crystal, symmetry, method, mean interband ε2 from 800 to 2500 nm
intermetallic TaFeIr2, "P4/mmm, no. 123", DFT-r2SCAN, 35
Ir2La6TeSe3, "C2/m, no. 12", r2SCAN+rVV10, 16
Y2ZnC (yttrium zinc carbide), "P63/mmc, no. 194", DFT-r2SCAN, 26
ZrNiIn, P-62m, DFT-r2SCAN, 27
intermetallic TaAuZn2, "P4mm, no. 99", DFT-r2SCAN, 28
intermetallic ZrAgAu, "Imm2, no. 44", DFT-r2SCAN, 20
intermetallic PtCu2, "C2/m, no. 12", DFT-r2SCAN, 31
Sr2PtGe2 (strontium platinum germanide), "C2/m, no. 12", DFT-r2SCAN, 22
Y4ZrSb5 (yttrium zirconium antimonide), "I4/mmm, no. 139", r2SCAN+rVV10, 12
TmOsB4, Pbam, DFT-r2SCAN, 20
Os2La2Ge2C, "C2/m, no. 12", DFT-r2SCAN, 23
intermetallic Mg6RhAu5, "Cmmm, no. 65", DFT-r2SCAN, 35
Y5CuTe4, I4/m, r2SCAN+rVV10, 23
alpha-pentatantalum trisilicide, "I4/mcm, no. 140", DFT-r2SCAN, 39
Ca3Pd7As4, C2/m, DFT-r2SCAN, 31
YNiP2 (yttrium nickel phosphide), "P4/nmm, no. 129", DFT-r2SCAN, 46